crystal & symmetry & functional & remark & formation energy per atom [eV/atom] \\
\hline
MgAgInSe₃ & Cm & HSE06 & - & -0.8 \\
Pb₄CdS₅ & I4/m & LDA & doubtful: it includes the strain energy of another functional's geometry & -0.6 \\
Mn5Co & Cmmm & PBEsol & doubtful & 0.0 \\
Sn₆Si₃Ge & Cm & PBEsol & - & 0.1 \\
CuTiGe & P6₃mc & PET-OMAD-S (machine-learned potential) & - & -0.5 \\
Zr₄AuAs & P4/mcc & SevenNet-0 (machine-learned potential) & - & -0.6 \\
TiRuO₃ & P2₁/m & r2SCAN & - & -2.1 \\
Ca₅MgS₆ & C2/m & HSE06 & doubtful: it includes the strain energy of another functional's geometry & -2.2 \\
TiTa2Te4 & C2/m & PBEsol & - & -0.4 \\
Hf₃Zr₃Ir₄Cu₂ & C2/m & PBEsol & doubtful: it relaxed to a cell whose proportions differ from the given one's by over 8% & -0.6 \\
Sr₄Ni₂Pt₆Si₃Ge₅ & Fmm2 & PBEsol & - & -0.8 \\
Nb₂Sn & I4/mmm & r2SCAN+SOC & - & -0.2 \\